{"compound": "Li2MgTi9O20", "space_group": "No. 6", "method": "r2SCAN", "electric field gradient V_zz at Mg [×10²¹ V/m²]": 0.44, "asymmetry parameter η of the Mg EFG tensor": 0.56, "Mg NQCC (absolute value) [MHz]": 2.13, "highest ν_NQR(Mg) [MHz]": 0.607}